bare (110)-oriented tungsten surface, surface W atom (bonded to 10 W, and to Cl of the adsorbate; level with the adsorbate-free surface's top heavy atom; one of 2 alike) beside the adsorbed product of the step HfCl4 → HfCl3* + Cl*, adsorption density 0.88 nm⁻²
functional: r2SCAN+rVV10
remark: the product may have lower forms
shortest bond length W-W: 2.69 Å
longest bond length W-W: 3.17 Å
bond length W-Cl (to the adsorbate): 2.57 Å